## ZnGaON (space group Pmc2_1)
DFT (r2SCAN) results
total (electronic + ionic) dielectric constant: 10.4

## wurtz-stannite Cu2HgSiSe4
DFT (r2SCAN) results
stiffness matrix element C11: 99.7 GPa
stiffness matrix element C12: 52.4 GPa
stiffness matrix element C13: 43.0 GPa
stiffness matrix element C22: 97.2 GPa
stiffness matrix element C23: 39.7 GPa
stiffness matrix element C33: 127 GPa

## Mg3CoCl8 (space group R-3m)
r²SCAN+U+rVV10 results
highest lattice vibrational frequency: 380 cm^-1
maximum ω_LO(Γ): 377 cm^-1
centroid of the phonon DOS: 199 cm^-1
Debye temperature from the mean phonon frequency: 383 K
largest phonon band gap: 0 cm^-1
zero-point vibrational energy: 37.1 meV per atom

## Ca5Ga2As6 (space group Pbam), free holes
HSE06 with spin–orbit coupling results
thermopower at 600 K for a doping level of 1e+18 cm⁻³: 586 μV K⁻¹
thermopower at 600 K for a doping level of 1e+19 cm⁻³: 408 μV K⁻¹
thermopower at 600 K for a doping level of 1e+20 cm⁻³: 211 μV K⁻¹
thermopower at 600 K for a doping level of 1e+21 cm⁻³: 24 μV K⁻¹

## Mg4Nb2O9 (space group P-3c1)
DFT (r2SCAN) results
temperature derivative of the valence band maximum energy at room temperature without thermal expansion: 0.47 meV/K
shift of the valence band top due to zero-point vibrations in a fixed cell: 349 meV
valence band edge shift at room temperature (fixed lattice): 415 meV

## ThSe3 (space group P21/m), holes
r²SCAN with spin–orbit coupling results
remark: The undoped crystal's own electrons and holes change the coefficient by 10 μV/K or more up to 10¹⁸ per cm³ at 900 K, and the second set's often at heavier doping and lower temperature too. Those values hang on the gap, and on giving electrons and holes the same relaxation time. r2SCAN usually makes a gap too narrow. HSE06 gives these bands a gap of 2.04 eV
maximum PF/τ at room temperature: 11 ×10¹⁰ W/(m K² s)
maximum PF/τ at 600 K: 19 ×10¹⁰ W/(m K² s)
maximum PF/τ at 900 K: 24 ×10¹⁰ W/(m K² s)

## Ca2Mg2CuP3 (space group P6_3/mmc)
DFT (r2SCAN) results
mean on-site interatomic force constant (IFC) for Ca: 75 N/m
mean on-site interatomic force constant (IFC) for Mg: 113 N/m
mean on-site interatomic force constant (IFC) for Cu: 71 N/m
mean on-site interatomic force constant (IFC) for P: 124 N/m

## ordered Mg0.5Zn0.5SnAs2 (space group I-4), free holes
HSE06 with spin–orbit coupling results
thermopower at 600 K for a doping level of 1e+18 cm⁻³: 563 μV K⁻¹
thermopower at 600 K for a doping level of 1e+19 cm⁻³: 367 μV K⁻¹
thermopower at 600 K for a doping level of 1e+20 cm⁻³: 190 μV K⁻¹
thermopower at 600 K for a doping level of 1e+21 cm⁻³: 78 μV K⁻¹

## Sr2MnGaTe5 (space group Cmc2_1)
r²SCAN+rVV10 results
remark: without LO-TO splitting
maximum zone-center phonon frequency (no LO-TO splitting): 238 cm^-1

## ZnCr2F12 (space group P-1)
hybrid DFT (HSE06) results
electronic contribution to the dielectric constant: 2.77
n: 1.66
optical birefringence: 0.031
reflectivity below the band gap: 0.062
α_e: 15.6 Å³ per formula unit

## AlWO4 (space group Cmmm)
r²SCAN+U results
root-mean-square displacement of aluminum atoms along a at 298 K: 0.062 angstrom
√⟨u_b²⟩ of Al at 298 K: 0.063 angstrom
rms displacement of Al along c at 298 K: 0.058 angstrom
root-mean-square displacement of tungsten atoms along a at 298 K: 0.046 angstrom
√⟨u_b²⟩ of W at 298 K: 0.050 angstrom
rms displacement of W along c at 298 K: 0.066 angstrom

## Pb2(CO3)F2 (space group Pbcn)
DFT (r2SCAN) results
root-mean-square displacement of lead atoms along a at 298 K: 0.112 angstrom
√⟨u_b²⟩ of Pb at 298 K: 0.109 angstrom
rms displacement of Pb along c at 298 K: 0.114 angstrom
root-mean-square displacement of carbon atoms along a at 298 K: 0.121 angstrom
√⟨u_b²⟩ of C at 298 K: 0.102 angstrom
rms displacement of C along c at 298 K: 0.114 angstrom